WC run on ordered Hf0.5Zr0.5Si0.5Ge0.5O4 (I-4m2, tetragonal) (remark: doubtful: it includes the strain energy of another functional's geometry) finished: mixing enthalpy with respect to I-4m2 Hf2SiGeO8 and I-4m2 Zr2SiGeO8 = -0.429 meV atom⁻¹